formula & case & functional & remark & result \\
\hline
m-hafnium oxide & silicon–carbon defect pair (Si$_{Hf}$–C$_{O}$), charge -1, spin 1/2, on the O site with 4 Hf at a mean 2.20 Å, about C1 symmetry, nucleus: Hf with 6 O at 2.02 to 2.31 Å and 1 C at 2.33 Å, 2.33 Å from the atom with the most spin & HSE06 & this charge is never the stable one & net spin on the atom (in its Voronoi cell) 0.018 electrons; net p spin on the atom (in its PAW sphere) 0.001 electrons; net d spin on the atom (in its PAW sphere) 0.008 electrons \\
4H-silicon carbide & chlorine–boron defect pair (Cl$_{C}$–B$_{Si}$), 4H polytype, charge -1, spin 1/2, on the hexagonal site of C and the quasi-cubic site of Si, about C1 symmetry, nucleus: Si with 4 C at 1.88 to 1.90 Å, 2.67 Å from the atom with the most spin & HSE06 & - & net spin on the atom (in its Voronoi cell) 0.061 electrons; net s spin on the atom (in its PAW sphere) 0.001 electrons; net p spin on the atom (in its PAW sphere) 0.002 electrons; net d spin on the atom (in its PAW sphere) 0.015 electrons \\